Simulation summary

When O* on the Au(111)-supported Tc monolayer with -0.5% applied strain is calculated with HSE06 (our DFT code, free layers: 2, k points: 12, layers: 4), the energy of adsorption of oxygen at 1/4 ML surface coverage is -4.53 eV, the incremental adsorption energy of O from 1/4 to 1/2 ML coverage is -4.15 eV and the work function at 1/4 ML relative to the clean surface is -0.48 eV.
When oxygen on a monolayer of Tc on Ru(0001) at +2% strain is calculated with r2SCAN (VASP, free layers: 2, k points: 12, layers: 4), the energy of adsorption of oxygen at 1/4 ML surface coverage is -3.96 eV, the incremental adsorption energy of O from 1/4 to 1/2 ML coverage is -3.59 eV and the E_ads(O) from 1/2 to 1 ML is -3.16 eV.
When oxygen on Ir(111) at +1% strain is calculated with BEEF-vdW (VASP, free layers: 2, k points: 12, layers: 7), the energy of adsorption of oxygen at 1/4 ML surface coverage is -1.57 eV and the work function at 1/4 ML relative to the clean surface is 0.27 eV.
We ran BEEF-vdW (VASP, free layers: 2, k points: 12, layers: 4) on O on Ru/Rh/Ru(0001) (ε = -2%) and found that its energy of adsorption of oxygen at 1/4 ML surface coverage is -2.66 eV.
When oxygen on a monolayer of Tc on Ir on W(110) at -4% strain is calculated with the mean of r2SCAN and BEEF-vdW, the energy of adsorption of oxygen at 1/4 ML surface coverage is -5.87 eV.
We ran r2SCAN (VASP, four layers) on O* on strained Al(111) (ε = -2%) and found that its energy of adsorption of oxygen at 1/4 ML surface coverage is -4.53 eV and its work function at 1/4 ML relative to the clean surface is -0.15 eV.
We ran the mean of r2SCAN and BEEF-vdW on O on Ti/Zr/Ti(0001) (ε = +2%) (remark: a layer is far from its own lattice) and found that its energy of adsorption of oxygen at 1/4 ML surface coverage is -6.33 eV, its incremental adsorption energy of O from 1/4 to 1/2 ML coverage is -5.92 eV and its swap energy of the two topmost layers of the oxygen-covered surface is 0.16 eV atom⁻¹.
We ran the mean of r2SCAN and BEEF-vdW on O* on +2%-strained W/W/Mo(110) and found that its energy of adsorption of oxygen at 1/4 ML surface coverage is -4.17 eV, its work function at 1/4 ML relative to the clean surface is -0.07 eV and its swap energy of the two topmost layers of the oxygen-covered surface is 0.00 eV atom⁻¹.